First-principles data

InAlCl4 (Pnma) was studied in r2SCAN+rVV10, where its quadrupole coupling size (Al) equals 1.16 MHz and its highest NQR line (Al) equals 0.348 MHz.
PuI2Br6 (C2/c) was studied in r2SCAN+rVV10, where its field gradient Vzz (I) equals 176 ×10²¹ V/m², its field gradient's asymmetry (I) equals 0.00, its quadrupole coupling size (I) equals 2927 MHz and its highest NQR line (I) equals 878 MHz.
IrRhBa2 (Amm2, orthorhombic) was studied in DFT-r2SCAN, where its colour CIELAB (L*) equals 73, its colour CIELAB (a*) equals 0.00, its colour CIELAB (b*) equals 0.00 and its colour CIELAB (C*) equals 0.00.
Within DFT-HSE06, Mo2O13P3 (Cc, monoclinic) is found to have a theoretical least direct gap of 1.57 eV.
Within DFT-r2SCAN, Rh2Ni5Cr2 (P-1, triclinic) is found to have an electrons per atom (filled shells, Cr 3d) of 5.0, a band centre from the Fermi level (filled shells, Cr 3d) of -2.25 eV, an electrons per atom (filled shells, Ni 3d) of 8.8, a band centre from the Fermi level (filled shells, Ni 3d) of -2.13 eV, an electrons per atom (filled shells, Rh 4d) of 8.3 and a band centre from the Fermi level (filled shells, Rh 4d) of -3.19 eV.
Within r2SCAN+rVV10, ZrTlLiBr6 (P-31c, trigonal) is found to have an electron mass (in the ab plane) of 1.7 m_e and an electron mass (along c) of 1.2 m_e.
CaNiAlSi2 (I-4m2) was studied in DFT-r2SCAN, where its states at the Fermi level equals 0.24 per eV per atom.
Within DFT-r2SCAN, Ta5Ga2Sn (I4/mcm) is found to have a formation energy of -0.2 eV/atom.
Within r2SCAN+rVV10, Tl2CrNpSe4 (P2/m) is found to have a sizes of spin moments (with spin-orbit coupling, Cr) of 3.33 μB, a sizes of spin moments (with spin-orbit coupling, Np) of 3.26 μB and a net spin moment (with spin-orbit coupling) of 6.86 μB per formula unit.
Within DFT-r2SCAN, AlAu14Cr (Amm2, orthorhombic) is found to have a plasma frequency of 5.32 eV, a rms Fermi velocity of 7.94 ×10⁵ m/s, a resistivity times mean free path of 14.9 ×10⁻¹⁶ Ω m², a lowest plasma frequency of 5.18 eV, a highest plasma frequency of 5.42 eV and a resistivity times mean free path along best axis of 14.5 ×10⁻¹⁶ Ω m².
Within DFT-r2SCAN, Pd2ZrSc (P4/mmm, tetragonal) is found to have an interband ε2 (0.5 eV) of 63, an interband ε2 (0.75 eV) of 25, an interband ε2 (1 eV) of 15, an interband ε2 (1.25 eV) of 17, an interband ε2 (1.5 eV) of 13 and an interband ε2 (2 eV) of 5.9.
Within DFT-r2SCAN, Y3CS2 (C2/m, monoclinic) is found to have an elastic constant (C44) of 82.2 GPa, an elastic constant (C55) of 83.7 GPa, an elastic constant (C66) of 76.4 GPa, an elastic constant (C15) of -18.5 GPa, an elastic constant (C25) of 20.0 GPa and an elastic constant (C35) of 0.6 GPa.
C9H11N3O2S (P-1, triclinic) was studied in r2SCAN+rVV10, where its electron mass (at 22° from [111]) equals 1.9 m_e, its electron mass (at 33° from [10−1]) equals 9.6 m_e and its electron mass (at 22° from the normal to the ac plane) equals 45 m_e.
Within r2SCAN+rVV10 shifted to the HSE06 gap, Hg2RbBSe4 (I222, orthorhombic) is found to have a theoretical onset above band gap of 0.41 eV, an onset of direct absorption at 10 per μm of 2.76 eV, a direct absorption at 589 nm of 1.4 per μm and an efficiency of an ideal solar cell 0.5 μm thick by direct absorption of 20.5 %.
NbNi2Ir (P4/mmm) was studied in DFT-r2SCAN, where its states at the Fermi level equals 0.33 per eV per atom.
Within r2SCAN+rVV10 shifted to the HSE06 gap, C10H8Br2N2Pb (C2/c) is found to have a theoretical onset above band gap of 0.39 eV, an onset of direct absorption at 10 per μm of 4.03 eV, a direct absorption at 589 nm of 0.00 per μm and an efficiency of an ideal solar cell 0.5 μm thick by direct absorption of 3.8 %.
Within DFT-r2SCAN, AgSnO5As (C2/c, monoclinic) is found to have a bulk modulus of 101 GPa.
Within r2SCAN+rVV10, ZrTeSeS (P21/m, monoclinic) is found to have a mean Bader charge (Zr) of 2.00 e, a mean Bader charge (Te) of -0.15 e, a mean Bader charge (Se) of -0.69 e and a mean Bader charge (S) of -1.15 e.
LaSnSb3 (Pbcm) was studied in r2SCAN+rVV10, where its states at the Fermi level per eV per atom of its element (La 5d) equals 0.28, its states at the Fermi level per eV per atom of its element (La 4f) equals 0.090, its states at the Fermi level per eV per atom of its element (Sn 5s) equals 0.048, its states at the Fermi level per eV per atom of its element (Sn 5p) equals 0.25, its states at the Fermi level per eV per atom of its element (Sb 5s) equals 0.037 and its states at the Fermi level per eV per atom of its element (Sb 5p) equals 0.35.
FrTl2NbS4 (I-42m) was studied in r2SCAN+rVV10, where its electrons per atom (filled shells, Tl 6s) equals 1.9, its band centre from the valence band top (filled shells, Tl 6s) equals -3.72 eV, its electrons per atom (filled shells, Tl 6p) equals 0.9, its electrons per atom (filled shells, Nb 4d) equals 3.8, its electrons per atom (filled shells, S 3p) equals 4.6 and its band centre from the valence band top (filled shells, S 3p) equals -1.45 eV.
Within r2SCAN+rVV10 shifted to the HSE06 gap, Hg2PCl2 (C2/m, monoclinic) is found to have a refractive index at 589 nm (nearly perpendicular to the bc plane) of 2.54, a refractive index at 589 nm (along b) of 2.64 and a refractive index at 589 nm (at 9° from c) of 2.67.
ScSe (P63/mmc, hexagonal) was studied in DFT-r2SCAN, where its field gradient Vzz (Sc) equals 0.26 ×10²¹ V/m², its field gradient's asymmetry (Sc) equals 0.00, its quadrupole coupling size (Sc) equals 1.38 MHz, its highest NQR line (Sc) equals 0.296 MHz, its field gradient Vzz (Se) equals -0.18 ×10²¹ V/m² and its field gradient's asymmetry (Se) equals 0.00.
YLiSe2 (R-3m, rhombohedral) was studied in DFT-r2SCAN, where its gap slope with pressure equals -95.7 meV/GPa, its theoretical gap slope with log volume equals 4.13 eV, its theoretical least direct gap slope with log volume equals 1.98 eV and its hydrostatic bulk modulus equals 43.2 GPa.
Ta5Fe6Al (Immm) was studied in DFT-r2SCAN, where its formation energy equals -0.1 eV/atom.
TiAg6Cl12 (R-3, rhombohedral) was studied in r2SCAN+rVV10, where its states at the Fermi level per eV per atom of its element (Ag 4d) equals 0.63, its states at the Fermi level per eV per atom of its element (Ti 3d) equals 0.26 and its states at the Fermi level per eV per atom of its element (Cl 3p) equals 0.41.
Within DFT-r2SCAN, PuScSe2 (R-3m, rhombohedral) is found to have a mean Bader charge (Sc) of 1.64 e, a mean Bader charge (Pu) of 1.29 e and a mean Bader charge (Se) of -1.47 e.
C14H11BrN2O4 (P-1, triclinic) was studied in DFT-HSE06, where its theoretical band gap equals 2.6 eV.
Sn2CoLa3 (Pnma, orthorhombic) was studied in DFT-r2SCAN, where its electrons per atom (filled shells, La 5d) equals 2.1, its band centre from the Fermi level (filled shells, La 5d) equals -1.72 eV, its electrons per atom (filled shells, La 4f) equals 0.1, its band centre from the Fermi level (filled shells, La 4f) equals -1.26 eV, its electrons per atom (filled shells, Co 3d) equals 7.8 and its band centre from the Fermi level (filled shells, Co 3d) equals -2.01 eV.
Within DFT-r2SCAN, Pt5Pd5Nb2 (C2/m, monoclinic) is found to have a nearest neighbours (Nb–Pt) of 2.72 Å, a nearest neighbours (Pt–Pt) of 2.72 Å, a nearest neighbours (Nb–Pd) of 2.74 Å and a nearest neighbours (Pd–Pt) of 2.76 Å.
InNb2Ti4 (C2/m, monoclinic) was studied in DFT-r2SCAN, where its formation energy equals -0.1 eV/atom.
Within r2SCAN+rVV10, C7HClKNO4 (P21/c, monoclinic) is found to have a quadrupole coupling size (N) of 3.54 MHz, a highest NQR line (N) of 3.00 MHz, a field gradient Vzz (H) of 2.75 ×10²¹ V/m², a field gradient's asymmetry (H) of 0.09, a quadrupole coupling size (H) of 0.190 MHz and a highest NQR line (H) of 0.147 MHz.
Within DFT-r2SCAN, Ti6C2ON3 (C2/m) is found to have a resistivity times mean free path along worst axis of 27.6 ×10⁻¹⁶ Ω m².